{"compound": "Ti3SiC2 (titanium silicocarbide)", "space_group": "P6_3/mmc, #194", "system": "vacancy-assisted Ga migration, Si-site substitutional–vacancy pair, vacancy also on the Si site", "method": "optB86b-vdW on r2SCAN geometries", "remark": "the same calculation in r2SCAN missed its lab check; diffusion in real samples may be far faster", "activation energy of diffusion with equilibrium vacancies (against bulk Si) [eV]": 3.20}
{"compound": "Ru2Al3", "space_group": "I4/mmm, #139", "system": "vacancy-assisted Sn migration, starting pair Sn_Ru–V_Ru, lowest pair with Sn at Al's site, elemental or spontaneous-vacancy rich limits, no competing compounds", "method": "DFT-r2SCAN", "remark": "this method missed its lab check; an upper bound; diffusion in real samples may be far faster", "activation energy of diffusion with equilibrium vacancies (Ru-rich) [eV]": 5.69, "activation energy of diffusion with equilibrium vacancies (Al-rich) [eV]": 3.78}
{"compound": "TiTaN2", "space_group": "I41/amd", "system": "Be migration by the vacancy mechanism, an ordered alloy, on N's site, paired with a vacancy of N", "method": "DFT-r2SCAN", "remark": "this method missed its lab check; diffusion in real samples may be far faster", "activation energy of diffusion with equilibrium vacancies (against N2) [eV]": 4.29}
{"compound": "HfN", "space_group": "Fm-3m", "system": "Os migration by the vacancy mechanism, on N's site, paired with a vacancy of N, rich limits set by the pure elements or spontaneous vacancies, ignoring other compounds", "method": "optB86b-vdW on r2SCAN geometries", "remark": "the same calculation in r2SCAN missed its lab check; diffusion in real samples may be far faster", "activation energy of diffusion with equilibrium vacancies (Hf-rich) [eV]": 3.17, "activation energy of diffusion with equilibrium vacancies (N-rich) [eV]": 4.83}
{"compound": "TiC (titanium monocarbide)", "space_group": "Fm-3m, #225", "system": "vacancy-assisted Ca migration, Ti sublattice, paired with V_Ti, rich limits at the elemental references or the onset of spontaneous vacancy formation, other compounds not considered", "method": "DFT-r2SCAN", "remark": "this method missed its lab check; an upper bound; a lower path may be missing; diffusion in real samples may be far faster", "activation energy of diffusion with equilibrium vacancies (Ti-rich) [eV]": 8.03, "activation energy of diffusion with equilibrium vacancies (C-rich) [eV]": 7.22}
{"compound": "CuAl2 (copper dialuminide)", "space_group": "I4/mcm, #140", "system": "vacancy-assisted vanadium migration, Al sublattice, paired with V_Al, rich limits at the elemental references or the onset of spontaneous vacancy formation, other compounds not considered", "method": "optB86b-vdW on r2SCAN geometries", "remark": "the same calculation in r2SCAN missed its lab check; an upper bound; diffusion in real samples may be far faster", "activation energy of diffusion with equilibrium vacancies (Cu-rich) [eV]": 1.79, "activation energy of diffusion with equilibrium vacancies (Al-rich) [eV]": 2.03}
{"compound": "ZrB2 (zirconium boride)", "space_group": "P6/mmm, #191", "system": "vacancy-assisted Sn migration, Zr sublattice, paired with V_Zr, rich limits at the elemental references or the onset of spontaneous vacancy formation, other compounds not considered", "method": "optB86b-vdW on r2SCAN geometries", "remark": "the same calculation in r2SCAN missed its lab check; may not be converged with the cell's size; diffusion in real samples may be far faster", "activation energy of diffusion with equilibrium vacancies (Zr-rich) [eV]": 9.98, "activation energy of diffusion with equilibrium vacancies (B-rich) [eV]": 6.82}
{"compound": "OsAl", "space_group": "Pm-3m, #221", "system": "vacancy-assisted La migration, Al sublattice, paired with V_Al, rich limits at the elemental references or the onset of spontaneous vacancy formation, other compounds not considered", "method": "RPBE on r2SCAN geometries", "remark": "the same calculation in r2SCAN missed its lab check; an upper bound; diffusion in real samples may be far faster", "activation energy of diffusion with equilibrium vacancies (Os-rich) [eV]": 5.20, "activation energy of diffusion with equilibrium vacancies (Al-rich) [eV]": 5.93}